First-principles data

At the ωB97X-D3(BJ) level, gaseous GaCl2(OH) (name: dichloro(hydroxo)gallium) shows a Hirshfeld atomic charge of Ga of 0.58 e, a lowest Cl Hirshfeld atomic charge of -0.20 e, a most positive chlorine Hirshfeld atomic charge of -0.18 e and a Hirshfeld charge of the hydroxo ligand of -0.21 e.
According to ωB97X-D3(BJ), gaseous GaH2(NEtMe)⁺ (doublet, cation of: (ethylmethylamido)dihydridogallium) has a Hirshfeld atomic charge of Ga of 0.58 e, a Hirshfeld charge q per single-atom H ligand on the central Ga of -0.07 e, a Hirshfeld charge on the NEtMe ligand of 0.55 e, a Hirshfeld atomic spin population of gallium of 0.02, a Hirshfeld ρ_s per terminal H at the central Ga of 0.01 and an ethylmethylamido Hirshfeld spin population of 0.95.
According to ωB97X-D3(BJ), gaseous GaMe(SMe) (name: (methanethiolato)(methyl)gallium) has a Hirshfeld atomic charge of Ga of 0.30 e, a methyl ligand Hirshfeld charge q(Me) of -0.13 e, a Hirshfeld charge on the methanethiolato ligand of -0.17 e, a Hirshfeld atomic spin population of gallium of 0.69, a sum of Hirshfeld atomic spin populations over the methyl ligand of 0.15 and a Hirshfeld spin population on the methanethiolato ligand of 0.16.
According to ωB97X-D3(BJ), gaseous GaCl2(AsH3)⁻ (singlet, anion of: (arsine)dichlorogallium) has a Hirshfeld atomic charge of Ga of -0.04 e, a lowest Cl Hirshfeld atomic charge of -0.46 e, a most positive chlorine Hirshfeld atomic charge of -0.44 e and a Hirshfeld charge on the arsine ligand of -0.06 e.
At the ωB97X-D3(BJ) level, gaseous Ga(allyl)Me (name: (allyl)(methyl)gallium) shows a Hirshfeld atomic charge of Ga of 0.31 e, a stockholder (Hirshfeld) charge of the coordinated allyl of -0.15 e, a methyl ligand Hirshfeld charge q(Me) of -0.15 e, a Hirshfeld atomic spin population of gallium of 0.71, a Hirshfeld spin population on the allyl ligand of 0.16 and a sum of Hirshfeld atomic spin populations over the methyl ligand of 0.13.
According to ωB97X-D3(BJ), gaseous GaMeI (name: iodo(methyl)gallium) has a Hirshfeld atomic charge of Ga of 0.31 e, a methyl ligand Hirshfeld charge q(Me) of -0.11 e, a Hirshfeld atomic charge of I of -0.20 e, a Hirshfeld atomic spin population of gallium of 0.66, a sum of Hirshfeld atomic spin populations over the methyl ligand of 0.19 and a Hirshfeld atomic spin population of iodine of 0.16.
At the ωB97X-D3(BJ) level, gaseous GaCl(OMe)⁺ (singlet, cation of: chloro(methoxo)gallium) shows a Hirshfeld atomic charge of Ga of 0.96 e, a Hirshfeld atomic charge of Cl of 0.04 e and a Hirshfeld charge of the OMe group of 0.00 e.
According to ωB97X-D3(BJ), gaseous GaCpMe⁺ (singlet, cation of: (cyclopentadienyl)(methyl)gallium) has a Hirshfeld atomic charge of Ga of 0.61 e, a Hirshfeld charge on the Cp ligand of 0.34 e and a methyl ligand Hirshfeld charge q(Me) of 0.05 e.
At the ωB97X-D3(BJ) level, gaseous GaBr3(PMe3)⁻ (doublet, anion of: tribromo(trimethylphosphine)gallium) shows a Hirshfeld atomic charge of Ga of 0.12 e, a net charge on each Br atom from Hirshfeld population analysis of -0.40 e, a Hirshfeld charge on the trimethylphosphine ligand of 0.09 e, a Hirshfeld atomic spin population of gallium of 0.52, a Hirshfeld spin population ρ_spin of each Br of 0.15 and a Hirshfeld α − β electron population of the P(CH₃)₃ ligand of 0.03.
At the ωB97X-D3(BJ) level, gaseous GaCl(NEtMe)⁺ (singlet, cation of: chloro(ethylmethylamido)gallium) (remark: the ion is at best metastable) shows a Hirshfeld atomic charge of Ga of 0.75 e, a Hirshfeld atomic charge of Cl of -0.02 e and a Hirshfeld charge on the NEtMe ligand of 0.26 e.
According to ωB97X-D3(BJ), gaseous Ga(OH)2⁻ (singlet, anion of: dihydroxogallium) has a Hirshfeld atomic charge of Ga of -0.15 e, a lowest Hirshfeld charge on a single hydroxo ligand of -0.43 e and a most positive Hirshfeld (stockholder) charge on a coordinated OH group of -0.42 e.
According to ωB97X-D3(BJ), gaseous GaBr2I⁻ (doublet, anion of: dibromoiodogallium) has a Hirshfeld atomic charge of Ga of 0.09 e, a net charge on each Br atom from Hirshfeld population analysis of -0.36 e, a Hirshfeld atomic charge of I of -0.36 e, a Hirshfeld atomic spin population of gallium of 0.61, a Hirshfeld spin population ρ_spin of each Br of 0.12 and a Hirshfeld atomic spin population of iodine of 0.15.
At the ωB97X-D3(BJ) level, gaseous GaBr3(py) (name: tribromo(pyridine)gallium) shows a Hirshfeld atomic charge of Ga of 0.34 e, a lowest Br Hirshfeld atomic charge of -0.24 e, a most positive bromine Hirshfeld atomic charge of -0.21 e and a Hirshfeld charge on the pyridine ligand of 0.34 e.
At the ωB97X-D3(BJ) level, gaseous GaCl2(OtBu) (name: (tert-butoxo)dichlorogallium) shows a Hirshfeld atomic charge of Ga of 0.57 e, a net charge on each Cl atom from Hirshfeld population analysis of -0.19 e and a Hirshfeld partial charge of the tert-butoxo ligand of -0.18 e.
According to ωB97X-D3(BJ), gaseous GaMeCl⁻ (singlet, anion of: chloro(methyl)gallium) has a Hirshfeld atomic charge of Ga of -0.13 e, a methyl ligand Hirshfeld charge q(Me) of -0.38 e and a Hirshfeld atomic charge of Cl of -0.49 e.
According to ωB97X-D3(BJ), gaseous GaMe2(Me-amd)⁺ (doublet, cation of: (N,N'-dimethylacetamidinato)dimethylgallium) has a Hirshfeld atomic charge of Ga of 0.54 e, a charge per CH3 ligand (Hirshfeld) of -0.09 e, a Hirshfeld charge on the N,N'-dimethylacetamidinato ligand of 0.65 e, a Hirshfeld atomic spin population of gallium of 0.01, a Hirshfeld spin population per CH3 ligand of 0 and a Hirshfeld spin population on the N,N'-dimethylacetamidinato ligand of 0.99.
At the ωB97X-D3(BJ) level, gaseous GaMe2(NEtMe)⁻ (doublet, anion of: (ethylmethylamido)dimethylgallium) (remark: the ion is at best metastable) shows a Hirshfeld atomic charge of Ga of 0.08 e, a charge per CH3 ligand (Hirshfeld) of -0.32 e, a Hirshfeld charge on the NEtMe ligand of -0.43 e, a Hirshfeld atomic spin population of gallium of 0.69, a Hirshfeld spin population per CH3 ligand of 0.1 and an ethylmethylamido Hirshfeld spin population of 0.11.
According to ωB97X-D3(BJ), gaseous GaH2(NH2) (name: amidodihydridogallium) has a Hirshfeld atomic charge of Ga of 0.42 e, a Hirshfeld charge q per single-atom H ligand on the central Ga of -0.12 e and a total Hirshfeld charge of the coordinated NH2 group of -0.17 e.
At the ωB97X-D3(BJ) level, gaseous GaCl3(PH3)⁺ (doublet, in loosely held pieces, cation of: trichloro(phosphine)gallium) (remark: DFT may falsely share the charge between the ion's pieces) shows a Hirshfeld atomic charge of Ga of 0.59 e, a lowest Cl Hirshfeld atomic charge of -0.10 e, a most positive chlorine Hirshfeld atomic charge of -0.03 e, a Hirshfeld atomic spin population of gallium of 0.01, a lowest Hirshfeld spin population (N_α − N_β) on one Cl atom of 0.00 and a highest Hirshfeld atomic spin density on any Cl atom of 0.23.
At the ωB97X-D3(BJ) level, gaseous GaCl2(OiPr) (name: dichloro(isopropoxo)gallium) shows a Hirshfeld atomic charge of Ga of 0.57 e, a lowest Cl Hirshfeld atomic charge of -0.20 e, a most positive chlorine Hirshfeld atomic charge of -0.18 e and an isopropoxide ligand charge (Hirshfeld) of -0.19 e.
At the ωB97X-D3(BJ) level, gaseous GaH3(PMe3)⁻ (doublet, in loosely held pieces, anion of: trihydrido(trimethylphosphine)gallium) (remark: the ion is at best metastable) shows a Hirshfeld atomic charge of Ga of -0.24 e and a Hirshfeld atomic spin population of gallium of 0.81.
At the ωB97X-D3(BJ) level, gaseous GaBr (name: gallium monobromide) shows a Hirshfeld atomic charge of Ga of 0.28 e and a Hirshfeld atomic charge of Br of -0.28 e.
According to ωB97X-D3(BJ), gaseous Ga(MeCp)Me (name: methyl(methylcyclopentadienyl)gallium) has a Hirshfeld atomic charge of Ga of 0.28 e, a net Hirshfeld charge on the C₅H₄Me ligand of -0.15 e, a methyl ligand Hirshfeld charge q(Me) of -0.13 e, a Hirshfeld atomic spin population of gallium of 0.60, a Hirshfeld spin population (N_α − N_β) of the CpMe moiety of 0.15 and a sum of Hirshfeld atomic spin populations over the methyl ligand of 0.25.
At the ωB97X-D3(BJ) level, gaseous GaMe(NEt2)⁻ (singlet, anion of: (diethylamido)(methyl)gallium) shows a Hirshfeld atomic charge of Ga of -0.15 e, a methyl ligand Hirshfeld charge q(Me) of -0.38 e and a NEt2 ligand charge (Hirshfeld) of -0.47 e.
At the ωB97X-D3(BJ) level, gaseous GaMe2(OiPr)⁺ (doublet, cation of: isopropoxodimethylgallium) shows a Hirshfeld atomic charge of Ga of 0.65 e, a charge per CH3 ligand (Hirshfeld) of -0.02 e, an isopropoxide ligand charge (Hirshfeld) of 0.39 e, a Hirshfeld atomic spin population of gallium of 0.01, a Hirshfeld spin population per CH3 ligand of 0.02 and a net spin on the OCH(CH₃)₂ ligand by Hirshfeld partitioning of 0.95.
At the ωB97X-D3(BJ) level, gaseous GaF2Cl (name: chlorodifluorogallium) shows a Hirshfeld atomic charge of Ga of 0.72 e, a net charge on each F atom from Hirshfeld population analysis of -0.28 e and a Hirshfeld atomic charge of Cl of -0.15 e.